Relaxed structures from a DFT study of interstitial Mg in GaAlAs2 (P-4m2)

They can include metastable forms and reference structures, such as a clean host or a free molecule. Learned potentials proposed many of the starting structures, and made any amorphous part.

A periodic cell (Al12As24Ga12Mg, charge +2), relaxed in r2SCAN:
49
Lattice="-4.0142 -8.0284 -5.6691 4.0142 -8.0284 5.6691 -8.0284 4.0142 5.6691" pbc="T T T"
Al -6.014 -6.068 -2.844
Al -1.997 -10.197 -2.691
Al -1.99 -5.869 -2.693
As -5.895 -4.013 -1.509
As -6.031 -8.027 -1.405
As -2.003 -8.033 -1.437
As -2.018 -12.155 -1.343
As -1.988 -3.908 -1.346
Ga -7.837 -4.021 -0.136
Ga -4.035 -8.031 0.007
Ga -3.998 -4.006 0.058
Mg -10.019 -4.019 1.347
As 0.037 -14.065 1.425
As -4.01 -10.041 1.412
As -0.004 -10.032 1.393
As -8.042 -6.025 1.419
As -4.014 -6.03 1.42
As -0.024 -6.023 1.41
As -8.036 -2.015 1.419
As -4.017 -1.996 1.437
As 0.02 -1.991 1.447
Al -6.019 -10.008 2.816
Al -2 -9.999 2.802
Al -6.012 -6.007 2.84
Al -2.016 -6.025 2.845
Al -6.013 -2.024 2.855
Al -2.019 -1.996 2.865
As -6.015 -12.043 4.221
As -6.03 -8.022 4.228
As -2.032 -8.034 4.249
As 1.888 -8.03 4.182
As -6.003 -4.018 4.245
As -2 -4.017 4.236
As -6.025 -0.01 4.242
Ga 3.843 -8.033 5.533
Ga -7.994 -8.025 5.67
Ga -4.039 -8.014 5.652
Ga -0.06 -8.029 5.695
Ga -7.992 -4.007 5.654
Ga -3.997 -4.018 5.662
Ga -0.042 -4.03 5.699
Ga -7.98 0.002 5.694
Ga -4.033 -0.027 5.661
As -4.007 -6.021 7.084
As 0.002 -6.03 7.106
As -4.015 -2.019 7.088
Al -2.008 -6.052 8.501
Al -6.025 -6.017 8.456
Al -6.035 -2.013 8.457
